Zn2TiO4 (space group P4322) | r2SCAN+rVV10 | total magnetic moment per atom 0.00 μB per atom
H-LaBO3 (space group P21/m) | r2SCAN | modulus of elasticity in shear 45 GPa | elastic modulus 119 GPa
Nb2RuB2 (space group P4/mnc) | r2SCAN | ΔHf -0.69 eV atom⁻¹
Al2O3 (space group Pbcn) | r2SCAN | calculated Kane energy at the minimum direct band gap 4.31 eV
AgZnInTe3 (space group Cm) | r2SCAN+rVV10 | maximum phonon frequency ω_max at the Gamma point (no NAC) 189 cm^-1 | wavenumber of the most intense infrared absorption band 172 cm^-1 | fraction of the total IR intensity in the strongest line 22 % | integrated intensity of the strongest infrared band 157 km/mol per formula unit | total integrated infrared absorption intensity per unit volume 3.73 km/mol per Å³
Y5Ge4 (space group Cmce) | r2SCAN | modulus of elasticity in shear 29 GPa | elastic modulus 76 GPa
TlIBr (space group Pnna) | r2SCAN+rVV10 | bulk modulus K 15 GPa
TaRu2 (space group I4/mmm), (101) surface | r2SCAN+rVV10 | surface energy per unit area 3.21 J/m²
Cs2Zn3F8 (space group Cmmm) | r2SCAN | calculated density 5.48 g cm⁻³ | ΔE vs. competing phases 53 meV/atom | crystal binding energy relative to isolated atoms 3.68 eV atom⁻¹
Ga3VO7 (space group R3m), window: 50 300 | HSE06 | HSE06 frequency of the strongest IR mode between 50 and 300 cm⁻¹ 247 cm^-1 | intensity of the strongest IR band between 50 and 300 cm⁻¹ (HSE06) 709 km/mol per formula unit | HSE06 summed intensity of all IR-active modes within 50–300 cm⁻¹ per unit volume 6.20 km/mol per Å³ | intensity of the strongest IR band between 50 and 300 cm⁻¹ relative to the total intensity of the whole IR spectrum (HSE06) 7 % | HSE06 maximum zone-center phonon frequency without the non-analytical term correction 1043 cm^-1
HfTi2N (space group C2/m), (13-1) slab | r2SCAN | work function Φ 4.06 eV
PbO2 (space group Pnma) | r2SCAN+rVV10 | calculated density 10.08 g cm⁻³ | ΔE vs. competing phases 58 meV/atom | crystal binding energy relative to isolated atoms 3.90 eV atom⁻¹ | total density of states (TDOS) at EF 0.01 per eV per atom [observed: PbO2 (P42/mnm): density = 9.37 g/cm³ (298 K), cohesive energy = 3.354 eV per atom (standard enthalpy of atomisation at 298 K)]
delta-HfN | G0W0@r2SCAN | hot-electron lifetime at 2 eV (G0W0) 8.5 fs | G₀W₀ IMFP for 2 eV electrons 9.1 nm | G₀W₀ IMFP for 5 eV electrons 1.4 nm | hot-hole lifetime at 2 eV (G0W0) 6.7 fs | inelastic mean free path (IMFP) of 2 eV holes from G₀W₀ 6.9 nm
Ti3Zn (space group Pm-3m) | G0W0@r2SCAN | hot-electron lifetime at 2 eV (G0W0) 3.5 fs | G₀W₀ IMFP for 2 eV electrons 0.9 nm | G₀W₀ IMFP for 5 eV electrons 0.3 nm | hot-hole lifetime at 2 eV (G0W0) 2.1 fs | inelastic mean free path (IMFP) of 2 eV holes from G₀W₀ 0.6 nm
Ga2TeSe2 (space group Cc), (100) slab | r2SCAN+rVV10 | surface energy per unit area 0.53 J/m²
Ga5As3Se3 (space group Pmm2), (132) slab | r2SCAN | surface energy per unit area 0.59 J/m²
defect chalcopyrite HgGa2S4 | AMSET without the carriers' screening of phonons (r2SCAN's bands fitted to HSE06's, with spin-orbit coupling) | ratio of POP to total scattering rate for electrons in the pristine crystal at T = 600 K 96 % | ratio of the maximum n-type power factor along the best axis to the worst-axis power factor at the same carrier concentration (AMSET, 600 K) 1.4 | AMSET-calculated best-axis power factor (PF) at 600 K, maximized over electron concentration 3.2 μW/(cm K²) | σ (AMSET, ne = 10¹⁹ cm⁻³, T = 600 K) 61 S/cm | AMSET carrier mobility at an n-type doping level of 10¹⁹ cm⁻³ and T = 600 K 38 cm² V⁻¹ s⁻¹
CdTeO4 (space group Pbcn) | r2SCAN | calculated density 6.40 g cm⁻³ | ΔE vs. competing phases -44 meV/atom | crystal binding energy relative to isolated atoms 3.64 eV atom⁻¹
LiNi9O10 (space group P-1) | r2SCAN+DMFT at 600 K | resistivity change with the assumed scattering rate scaled by 0.1 7 % | paramagnetic-state electron thermal conductivity at 600 K from dynamical mean-field theory 1.8 W m⁻¹ K⁻¹ | S²σ (paramagnetic, DMFT, T = 600 K) 13.2 μW/(cm K²)
Zr4N3 (space group R-3m) | r2SCAN | ΔHf -1.70 eV atom⁻¹
MgHg2Se3 (space group Imm2) | r2SCAN | ΔHf -0.65 eV atom⁻¹
Zr3Sn7O20 (space group Cmmm) | r2SCAN | total magnetic moment per atom 0.00 μB per atom
Mg3SnO (space group Pm-3m) | HSE06 | calculated band-gap energy 0.00 eV
Ruddlesden–Popper Sr3Sn2O7 (space group Cmc21) | r2SCANh | total magnetic moment per atom 0.00 μB per atom